Ac4GeTe3 (Cmmm), wavelength: 633, thickness: 10 / r2SCAN+rVV10 / lowest plasma energy E$_{p}$ over electric-field directions: 3.14 eV / plasma frequency anisotropy ω$_{p}$,mid/ω$_{p}$,max along the principal axes: 0.98 / reflectance at 633 nm: 24 % / plasmonic quality factor −ε$_{1}$/ε$_{2}$ at 633 nm: 0.00 / L* colour parameter: 54 / a*: 5